Calculated properties

| Crystal | Symmetry | System | Method | Result |
|---|---|---|---|---|
| monoclinic YB$_3$O$_6$ | C2, no. 5 | (100) slab | r²SCAN | specific surface energy 0.84 J/m^2 |
| tetragonal Hf$_3$Ge | P4$_2$/n, no. 86 | - | GGA-PBEsol | formation energy per atom -0.52 eV atom⁻¹ |